Calculated properties

Task: estimate the transition-state theory on r²SCAN+rVV10 result for the reaction HfCp2Cl2 → Hf(C5H5)2Cl* + Cl* (HfCp2Cl2 = dichlorobis(cyclopentadienyl)hafnium) at a full inhibitor layer of butanethiol (bound by BuSH → C4H9S* + ½ H2; 5.7 per nm²), less one molecule per cell, on pristine Ru(0001) (1.57 nm² surface unit cell, gas-phase pressure of 10 Pa) (remark: not checked against measurements; its electronic state is in doubt; with estimated vibrations).
Answer: log10 of the prefactor of the reaction from the adsorbed state in s⁻¹ (250 °C) 11.6 and log10 of the rate constant of the reaction from the adsorbed state in s⁻¹ (250 °C) -9.8